DFT results

crystal	symmetry	system	theory	remark	result
a-Ga-Zn-O (cation ratio Ga:Zn = 1:2)	-	O atom (bonded to 1 Ga and 2 Zn at 1.81 to 2.00 Å), defect-free, melt-quenched sample 5	LAK on r2SCAN geometries	such values missed their lab check; a learned potential made the glass; the sign means little, as η is near 1	electric quadrupole coupling constant C_Q of the O-17 nucleus 4.44 MHz
a single Co adatom on one layer of pseudomorphic Rh on Cu(111)	-	-	GGA-PBEsol	the same calculation in r2SCAN+rVV10 missed its lab check on metal adatoms; the added element's arrangement is assumed	ΔE$_{ads}$ from the free atom (negative = exothermic) -4.216 eV
monoclinic hafnia	P2$_1$/c	S-on-O substitution paired with an Y-on-Hf substitution, most stable geometry for each charge state	HSE06 hybrid DFT	not checked against measurements	relaxation volume at charge -1, Fermi level at the top of the valence band 9.8 Å3; trace of the relaxation volume tensor for q = -1, E$_F$ at the CBM 9.7 Å3; dE_f/dε_∥ ((001) biaxial strain, tension positive, charge state -1, E$_F$ = E$_{VBM}$) -435 meV/%; dE^f/dε under [100] uniaxial tension, charge state -1, E$_F$ = E$_V$ -81 meV/%
(100)-oriented β-ZrF$_4$ surface	-	ligand transfer F* + TiCl4 → Cl* + TiFCl3, which hands Cl to a top Zr atom (originally bonded to 6 F; already with 1 Cl in place of as many F), cell area 1.54 nm²	HSE06-D3(BJ)//r2SCAN+rVV10	not checked against measurements	adsorption energy of the reactant in the initial state, negative when bound -0.77 eV; reaction energy from the separated reactants to the separated products 0.24 eV; energy of reaction from the isolated reactants to the adsorbed products, without desorption -0.39 eV; E$_{des}$ of the gaseous product 0.63 eV